Ru on Al's site in wurtzite AlN (P63mc) was studied in r2SCAN with HSE06 band edges, where its (3+/2+) defect level above the top of the valence band equals 0.32 eV, its (3+/2+) defect level below the bottom of the conduction band equals 5.28 eV, its (2+/1+) defect level above the top of the valence band equals 1.10 eV, its (2+/1+) defect level below the bottom of the conduction band equals 4.50 eV, its (1+/0) defect level above the top of the valence band equals 2.96 eV and its (1+/0) defect level below the bottom of the conduction band equals 2.64 eV.

Within r2SCAN with HSE06 band edges, Be on B's site in Cd2B2O5 (P-1) (site 2i at 0.32 0.87 0.18, in the growth that favours it most) is found to have an E_form (E_F at midgap) of 1.33 eV.

Sn3Se3S (P21/m) was studied in r2SCAN+rVV10, where its Sn–S nearest-neighbor distance equals 2.58 Å and its Sn–Se nearest-neighbor distance equals 2.66 Å.

Within r²SCAN, the (110) surface of rock-salt ScN (Fm-3m) (ending in half a plane of ScN over ScN, from the bulk band edges) is found to have an ionization potential (IP) of 3.70 eV.

A Li atom occupying a Mg lattice site in BeMgSe2 (I-42d) was studied in r2SCAN with HSE06 band edges (remark: further charges may be stable), where its unpaired electron count at charge 0 equals 1 and its unpaired electron count at charge -1 equals 0.00.

Within r²SCAN, a (101) slab of chalcopyrite InAgS2 (I-42d) (top layer S, then In, from the bulk band edges) is found to have an ionization potential (IP) of 5.97 eV.

Within r²SCAN, a (10-11) slab of Zn7Ta6 (R-3m) (top layer a half-occupied layer of Ta, then 2 Zn and, on the other side, top layer a half-occupied layer of Ta, then Ta and Zn) is found to have an averaged surface energy E_surf of 2.43 J m⁻² and an azimuthally averaged mean surface stress (tensile > 0) of 2.1 N/m.

BiSb3Te6 (R-3m) was studied in r2SCAN+rVV10, where its calculated monolayer energy gap equals 0.99 eV, its calculated lowest single-layer direct bandgap equals 1.05 eV and its calculated monolayer band gap with spin-orbit coupling equals 0.45 eV.

A substitutionally disordered alloy of MgxMn1−xV2O4 (x = 0.25) (I41/a) was studied in r2SCAN+U, where its average volume per atom equals 11.0 A^3/atom.

Within r2SCAN with HSE06 band edges, a Cu-on-Ga antisite defect in ordered CuGa0.5Al0.5Se2 (I-42m) (remark: further charges may be stable) is found to have an unpaired electron count at charge 0 of 2, an unpaired electron count at charge -1 of 1 and an unpaired electron count at charge -2 of 0.00.

Within HSE06, a W-on-Ca antisite defect in tetragonal WCaSr2O6 (remark: The perfect crystal gains by a distortion that a defect or a carrier set off in another calculation, so it is probably unstable at 0 K, and these numbers are for the undistorted form) is found to have a (5+/4+) defect level above the top of the valence band of 0.85 eV and a (5+/4+) defect level below the bottom of the conduction band of 3.68 eV.

A (01-18) slab of ordered Mg0.5Cd0.5Te (R3m) (top layer MgCdTe2, then MgCdTe2) was studied in r2SCAN+rVV10, where its averaged surface energy E_surf equals 0.42 J m⁻² and its azimuthally averaged mean surface stress (tensile > 0) equals 0.3 N/m.

The (101) surface of Ir2NiSi (I4/mcm) (ending in Ir over NiSi) was studied in r²SCAN, where its direction-averaged surface stress (tensile positive) equals 4.1 N/m.

Within HSE06, a defect pair of an In atom occupying a Ga lattice site and a Ti atom occupying a Ga lattice site in monoclinic Ga2O3 is found to have an E_b for In_Ga^0 + Ti_Ga^1+ → (In_Ga-Ti_Ga)^1+ (energy cost of separating the pair) of 0.03 eV and an E_b for In_Ga^0 + Ti_Ga^0 → (In_Ga-Ti_Ga)^0 (energy cost of separating the pair) of 0.01 eV.

A neutral Sm vacancy defect in Ir2Sm3Si2 (Cmcm) (site 8f at 0 0.27 0.6, Sm-rich) was studied in r²SCAN, where its formation energy of the unrelaxed defect equals 3.81 eV and its change in the non-4f part of the net moment equals 0.0 μB.

CuCa2O2Br2 (I4/mmm) was studied in r2SCAN+rVV10, where its exfoliation energy (E_exf) equals 17.8 meV/Å², its E_exf per atom equals 38 meV per atom, its ionization potential of the 2D sheet equals 5.90 eV and its single-layer electron affinity equals 5.19 eV.

Na_i diffusion in Ho2Na2B2TeO10 (P21/c) (ion charge: 1, path: the easiest) was studied in r2SCAN on a learned potential's paths, where its activation barrier for hopping equals 0.17 eV.

The (001) surface of Sr2MgWO6 (I4/m) (ending in half a plane of Sr2O2 over MgWO4, from the bulk band edges) was studied in HSE06, where its ionization potential (IP) equals 4.88 eV.

Within r2SCAN with HSE06 band edges, a Sb-on-Mg antisite defect in Mg4Sb2O9 (P-3c1) (site 4d at 1/3 2/3 0.02, in the growth that favours it most) (remark: further charges may be stable) is found to have an E_f(q = +3, E_F = E_VBM) of -6.93 eV, an E_f(q = +2, E_F = E_VBM) of -3.94 eV and an E_f(q = +1, E_F = E_VBM) of -1.10 eV.

A Sc vacancy defect in Sc2CaO4 (Cmcm) was studied in r2SCAN with HSE06 band edges (remark: further charges may be stable), where its (2-/3-) defect level above the top of the valence band equals 1.84 eV and its (2-/3-) defect level below the bottom of the conduction band equals 2.65 eV.

P vacancy in CuAlP2Se6 (R3) was studied in HSE06, where its (2-/3-) defect level above the top of the valence band equals 2.17 eV and its (2-/3-) defect level below the bottom of the conduction band equals 0.09 eV.

Within r2SCAN with HSE06 band edges, a Mo atom occupying a vanadium lattice site in zircon-type VLuO4 (I41/amd) (remark: further charges may be stable) is found to have a (1+/0) defect level above the top of the valence band of 3.63 eV and a (1+/0) defect level below the bottom of the conduction band of 0.85 eV.

Within r2SCAN with HSE06 band edges, an O vacancy defect in double perovskite MgLaNaTeO6 (site 2e at 0.81 0.25 0.99, in the growth that favours it most) (remark: further charges may be stable; By its imaginary polar vibration the perfect crystal would distort at 0 K, and these numbers are for the undistorted form) is found to have an E_form (E_F at midgap) of 1.40 eV.

Within r²SCAN, the (110) surface of HfS2 (Fd-3m) (ending in half a plane of HfS2 over HfS2) is found to have an outward shift δz of outer S atoms with respect to mid-slab of 0.12 Å and an outward shift δz of outer Hf atoms with respect to mid-slab of -0.54 Å.